Calculated properties

PBEsol on HSE06 geometries predicts that interstitial O (charge -2; 0.8 Å into the amorphous SiO2 from the interface; nearest its centre are O at 0.0 Å, Si at 1.6 Å and Si at 1.7 Å) in a stack of SiO2 on Si3N4 (remark: atoms' shifts narrowly missed their lab check; one small model of the interface; atoms move off their sites) has an initial-state contribution to the defect-induced O 1s binding-energy shift of an atom 3.2 Å from the defect's center of -1.22 eV, an initial-state contribution to the defect-induced O 1s binding-energy shift of an atom 3.5 Å from the defect's center of -0.82 eV, an initial-state contribution to the defect-induced Si 2p binding-energy shift of an atom 3.7 Å from the defect's center of -0.77 eV and an initial-state contribution to the defect-induced O 1s binding-energy shift of an atom 3.7 Å from the defect's center of -1.28 eV.

rev-vdW-DF2 gives NH3 adsorbed on Ru(0001) precovered with 1.9 Me-amd per nm² (1.59 nm² cell, Me-amd: N,N'-dimethylacetamidinate) (remark: this method missed its lab check on clean surfaces; the clean surface's cell may differ in width) an E_ads − E_ads(clean surface), positive if weaker of 0.25 eV.